Computed values

crystal, space group, system, functional, remark, result
YInAl2N4, I-4, +3% biaxial strain in the (001) plane, PET-OMAD-S+D3(BJ) (machine-learned potential), without LO-TO splitting, maximum zone-center phonon frequency (no LO-TO splitting) 679 1/cm
As₂SeSCl₂, "Pm, no. 6", -, DD-RSH-CAM, -, theoretical energy gap 1.83 eV
BaFe₂Si₂N, "I4/mmm, no. 139", -, PBEsol, -, net magnetic moment μ 0.39 Bohr magnetons per atom
Ni2AuCu3, P4/mmm, -, r2SCAN, -, formation energy from the elements 0.06 eV atom⁻¹
FeCo₂AlC, "P4/mmm, no. 123", +1% biaxial strain parallel to (100), PBEsol, -, volume 10.1 Å^3/atom
MoTiSi3C5, P3m1, -, BLYP+SOC, -, average DOS within approximately ±0.2 eV of the Fermi level 0.319 states/eV per atom
LaCoNiB2, I-4m2, -, HSE06, without LO-TO splitting, maximum zone-center phonon frequency (no LO-TO splitting) 577 1/cm
Rb₂CuF₅, "P4/mmm, no. 123", -, r2SCAN+rVV10, not the ground state, net magnetic moment μ 0.24 Bohr magnetons per atom